Simulation summary

[r2SCAN] IrCu₃Zn (P2₁/m): interband ε2 (0.5 eV) = 92, interband ε2 (0.75 eV) = 53, interband ε2 (1 eV) = 41, interband ε2 (1.25 eV) = 32, interband ε2 (1.5 eV) = 26, interband ε2 (2 eV) = 21